First-principles data

compound & symmetry & functional & cohesive energy (E$_{coh}$) [eV/atom] \\
\hline
BaSrSbI & R3m & AFQMC & 3.532 \\